First-principles data

orthorhombic LiMgSbO4 [Imma] / HSE06 hybrid DFT / calculated energy band gap 4.54 eV
monoclinic LiNdO2 [P21/c] / DD-RSH-CAM (remark: 4f levels left out) / calculated energy band gap 6.35 eV
monoclinic Bi3Nb12SbO36 [Cm], start: r²SCAN / GW (G₀W₀@r2SCAN) / calculated energy band gap 3.61 eV
Mg3CdSe4 [Pmn21] / an optimally tuned hybrid with spin-orbit coupling / calculated energy band gap 3.86 eV
orthorhombic Al2ZrO5 [Cmcm] / HSE06 hybrid DFT / calculated energy band gap 6.46 eV
KBaPrWO6 [F-43m] / HSE06 hybrid DFT (remark: 4f levels left out) / calculated energy band gap 3.87 eV
tetragonal SrSmAlO4 [I4mm] / DD-r2SCANH (remark: 4f levels left out) / calculated energy band gap 6.04 eV
tetragonal TiGe2O6 [P42/mnm] / r2SCAN+rVV10 / calculated energy band gap 1.93 eV
LiHf5Te10 [P-1] / r2SCAN+rVV10 / calculated energy band gap 0.00 eV
BaZnP2O7 [P-1] / HSE06 hybrid DFT / calculated energy band gap 6.51 eV
rhombohedral LiAu31S16 [R-3m], treated as non-magnetic / B3LYP / calculated energy band gap 3.29 eV
Ca16N8TeF7 [P-1] / HSE06 hybrid DFT / calculated energy band gap 0.98 eV
ZrMo7S16 [Cm] / HSE06 hybrid DFT / calculated energy band gap 0.16 eV
cubic Mg31TlGe16 [I-43m] / r2SCAN meta-GGA / calculated energy band gap 0.00 eV
orthorhombic KAsO3 [P212121] / DD-r2SCANH with spin-orbit coupling / calculated energy band gap 8.05 eV
tetragonal Ba2HfO4 [I4/mmm] / HSE06 hybrid DFT / calculated energy band gap 4.86 eV